First-principles data

TaNb2VN4 (P3m1)
functional: r2SCAN+D3(BJ)-ATM
near-Fermi-level density of states (DOS, window half-width ≈ 0.4 eV): 0.130 states/eV per atom